DFT results

Crystal  Symmetry  Theory  Remark  Result  expt.
FeTl3I2F4  P4/mmm  r2SCAN meta-GGA  or more  electron mass in the heaviest direction 50 mₑ; hole mass in the heaviest direction 50 mₑ  -
InAlSiO4  P63  r2SCAN meta-GGA  -  mean electron effective mass 0.70 electron masses  -
IrSr2H6  Fm-3m  r2SCAN meta-GGA  -  volume 12.3 Å³ per atom  -
ZnCdGe2O6  C2/c  r2SCAN, averaged at 300 K  -  mean hole mass 4.25 mₑ  -
Sr3PbSe2S2  I4/mmm  HSE06 hybrid DFT  -  volume 28.9 Å³ per atom  -
LuBa2SbS2  I4/mmm  r2SCAN+rVV10  -  formation energy -1.94 eV per atom  -
Ag3NaO2  Ibam  r2SCAN meta-GGA  -  density-of-states mass of the electrons 1.10 mₑ; electron mass in the lightest direction 0.84 mₑ; electron mass in the heaviest direction 1.28 mₑ; electrons' distance to the next band at their edge 1.14 eV; density-of-states mass of the holes 1.39 mₑ; hole mass in the lightest direction 0.75 mₑ  -
Ga2O3  R3m  r2SCAN, of the electrons alone  -  birefringence 0.056; refractive index 1.990  Ga2O3 (C2/m): refractive index = 1.92 (at 589 nm)
Pb2Cd2TbNa3  Fmm2  a learned potential, at 300 K with vibrations, on a structure that the potential relaxed and DFT didn't  -  volume at 300 K with vibrations by a learned potential 26.25 Å³ per atom  -
KZn4P3  R-3m  r2SCAN meta-GGA  -  hole mass in the heaviest direction 3.00 mₑ; holes' distance to the next band at their edge 0.00 eV; electrons' least distance to the next band, among the states near their edge 0.78 eV; holes' least distance to the next band, among the states near their edge 0.00 eV; complexity factor of the electrons 17.8  -
Nb3Ge2  P4/mbm  r2SCAN meta-GGA  -  density 8.41 g/cm³; energy above competing phases 43 meV/atom; cohesive energy 5.89 eV/atom; states at Fermi level 0.58 per eV per atom  -
TcMoHf2  Fm-3m  GGA-PBEsol  -  phonon-limited resistivity at 300 K along the best direction 14.27 μΩ cm; ratio of the highest to the lowest resistivity by direction 1.00; phonon-limited resistivity at 77 K by Ziman's formula 2.39 μΩ cm; rise of the phonon-limited resistivity with temperature at 300 K 0.36 % per K; Drude lifetime of the electrons at 300 K 5.8 fs; plasma energy in PBEsol 7.69 eV  -